Computed values

At the PBE0-D3(BJ)//ωB97X-D3(BJ) level, gas-phase ligand exchange between SiH3N(CH3)2 and BCl3 to form SiH2ClN(CH3)2 and BHCl2 (remark: not checked against measurements) shows a ΔH_rxn at 298 K of -38.4 kJ mol⁻¹.

According to r2SCAN, an O atom (bonded to 2 In and 1 Ga; 2.64 Å from the defect) at an O vacancy holding two H (charge +2; as one H on metal and a hydroxyl; the missing O was bonded to 2 In and 1 Ga; nearest metals Ga at 1.8 Å, In at 2.2 Å, In at 2.4 Å, Ga at 3.4 Å and Zn at 3.5 Å) in amorphous InGaZnO_x (In/Ga/Zn molar ratio 3/1/2) (remark: not checked against measurements; a learned potential made the glass; without the cell's charged background, about 0.2 eV higher per unit of positive charge; with the core hole its sign may differ) has an initial-state contribution to the O 1s binding energy shift from the average over O atoms in the defect-free film of -0.05 eV and a defect-induced initial-state shift in the O 1s binding energy of the same atom of 0.06 eV.

According to r²SCAN+rVV10, the reaction MoO2Cl* → MoO2* + Cl* (further dissociation; following MoO2Cl2 → MoO2Cl* + Cl*; the grafted Mo is bonded to three Rh of the surface) on bare Rh(111) facet (0.99 nm² cell) (remark: not checked against measurements; r2SCAN+rVV10's magnetism here may be an artefact) has an energy change of the reaction of 0.49 eV and a reaction energy into the product at the optimal site identified of 0.21 eV.

According to HSE06 on r²SCAN geometries, an interstitial La atom in amorphous SiOC with 9% C and no H (Fermi level at mid-gap) (remark: not checked against measurements; the glass is a bond-switching model) has a most stable charge state of 1 e.

According to DD-RSH-CAM, Pt on Si's site in alpha-quartz SiO2 [P3221] (remark: spin-orbit coupling matters here, and is left out; less sure for a partly filled d or f shell; the host's gap may be too wide) has a (0/+1) defect level above the top of the valence band of 2.81 eV, a donor ionization energy (0/+1) of 8.11 eV, an acceptor ionization energy (-1/0) of 5.18 eV, a (-1/0) defect level below the bottom of the conduction band of 5.74 eV, a (-2/-1) defect level above the top of the valence band of 7.43 eV and a (-2/-1) defect level below the bottom of the conduction band of 3.49 eV.

At the r2SCAN level, polar orthorhombic (Pca21) ZrO2 with Ce on 6.25% of the cation sites, with the dopants filling adjacent cation planes in turn, normal to the polar phase's c axis (stress-free, Zr30Ce2O64 cell, uniform polarization reversal with the polar and spacer layers swapping roles) (remark: the same calculation in r2SCAN+rVV10 missed its lab check; real films switch at far lower fields) shows an intrinsic coercive field from max. dE/dP along the path, forward switching of 7.9 MV/cm and a backward-switching intrinsic Ec, from the steepest gradient of the energy–polarization path of 8.3 MV/cm.

At the r2SCAN level, an O atom (bonded to 2 In and 1 Ga; 3.32 Å from the defect) at an O vacancy (charge 0; the missing O was bonded to 1 In, 2 Ga and 1 Zn; nearest metals Ga at 1.5 Å, Ga at 1.7 Å, Zn at 2.2 Å, In at 2.4 Å and Ga at 3.5 Å) in non-crystalline InGaZnO4 (remark: not checked against measurements; a learned potential made the glass; with the core hole its sign may differ) shows an initial-state contribution to the O 1s binding energy shift from the average over O atoms in the defect-free film of -0.07 eV and a defect-induced initial-state shift in the O 1s binding energy of the same atom of 0.09 eV.

According to r2SCAN, interstitial H in theta-Al2O3 [C2/m] (in its lowest form at each charge) (remark: not checked against measurements) has an algebraically smallest eigenvalue of Pij, the elastic dipole tensor, in the +1 charge state with EF at the valence-band edge (positive if the crystal expands) of -0.8 eV, an intermediate principal double-force moment of the defect (elastic dipole, positive = expansive), charge +1, Fermi level at the top of the valence band of 3.5 eV and an elastic dipole tensor, max. principal value (q = +1, EF at VBM, > 0 for expansion) of 6.0 eV.